Within r2SCAN+rVV10, Zn9Ga4Te11 (Pm) is found to have a formation energy of -0.45 eV per atom.
Within r²SCAN, Sc2TeO6 (P42/mnm) is found to have an electronic permittivity by r2SCAN of 4.14.
Within r2SCAN+U, VOF (I4/m) is found to have a volume of 13.5 Å³ per atom.
GeSi3C4 (I-42m) was studied in HISS, where its computed band gap by HISS equals 2.86 eV and its computed excess of the least direct gap over the band gap by HISS equals 0.04 eV.
Within r2SCAN+rVV10, PF3 (Cmc2_1) is found to have a density of 2.30 g/cm³, an energy above competing phases of 34 meV/atom and a cohesive energy of 4.04 eV/atom.
YNi2Cu2Zn (Cmmm) was studied in r²SCAN, where its phonon-limited resistivity at 300 K along the best direction in r2SCAN equals 8.20 μΩ cm, its ratio of the highest to the lowest resistivity by direction in r2SCAN equals 1.90, its phonon-limited resistivity at 77 K by Ziman's formula in r2SCAN equals 1.82 μΩ cm, its rise of the phonon-limited resistivity with temperature at 300 K in r2SCAN equals 0.361 % per K, its Drude lifetime of the electrons at 300 K in r2SCAN equals 16.0 fs and its plasma energy in r2SCAN equals 5.12 eV.
Within r2SCAN, from the Fermi surface, MoCu3Ga3 (R-3m) is found to have a mean plasma frequency of 2.36 eV.
Within r²SCAN, Cu2CdGeSe2S2 (C2) is found to have an electronic permittivity by r2SCAN of 9.71.